Task: estimate the hybrid DFT (HSE06) result for the point defect W_Ru in CsCl-type ruthenium aluminide (1 in 32).
Answer: density of states within about 0.4 eV of the Fermi energy 0.535 states/eV per atom

Q: What does hybrid DFT (HSE06) give for TiTa2W5 (I4/mmm)?
A: The density of states within about 0.4 eV of the Fermi energy is 0.728 states/eV per atom.

Task: estimate the DFT (PBEsol) result for the neutral point defect Pt_Zr in Mg-Zr-Pt compound MgZr2Pt2 (P4/mbm) (30-atom cell).
Answer: density of states within about 0.4 eV of the Fermi energy 0.669 states/eV per atom

Q: What does LAK give for fluorite-type PtGa2 (Fm-3m) (remark: doubtful)?
A: The density of states within about 0.4 eV of the Fermi energy is 0.307 states/eV per atom.

Task: estimate the HSE03 result for La6InAu11Ag3Ga9 (C222).
Answer: density of states within about 0.4 eV of the Fermi energy 0.471 states/eV per atom

Task: estimate the DFT (LDA) result for Si substituting for Ga (next to 7 Ga, 6 Ni and 1 Sc) in ScNi5Ga7 (Imm2) (14.3% Si) (remark: doubtful: the average over energy may be far from the value at the Fermi level itself, and can even change the other way).
Answer: density of states within about 0.4 eV of the Fermi energy 0.468 states/eV per atom

Task: estimate the r2SCAN+D3(BJ) result for Te3P4 (C2/m).
Answer: density of states within about 0.4 eV of the Fermi energy 0.244 states/eV per atom

Q: What does hybrid DFT (HSE06) give for the point defect Cl_C (site 5 of 7) in Ti3TaNb3C7 (titanium tantalum niobium carbide) (R3m) (14.3% Cl)?
A: The density of states within about 0.4 eV of the Fermi energy is 0.275 states/eV per atom.

Q: What does r2SCAN+rVV10 give for the neutral point defect O_i in Ca-Au-Ga-Al compound Ca2Au3Ga4Al (P-4m2) (30-atom cell)?
A: The density of states within about 0.4 eV of the Fermi energy is 0.378 states/eV per atom.

Task: estimate the hybrid DFT (HSE06) result for the point defect Cd_Au in Y-Au-Cu-Zn compound Y4AuCu2Zn (R-3m) (1 in 4).
Answer: density of states within about 0.4 eV of the Fermi energy 0.563 states/eV per atom

Task: estimate the hybrid DFT (HSE06) result for a neutral W vacancy (next to 8 W) in TiW7 (Im-3m) (32-atom cell).
Answer: density of states within about 0.4 eV of the Fermi energy 0.459 states/eV per atom

Q: What does SG4 give for the point defect W_Mo (site 2 of 4) in Ti4Mo4C3N5 (P3m1) (8.33% W)?
A: The density of states within about 0.4 eV of the Fermi energy is 0.507 states/eV per atom.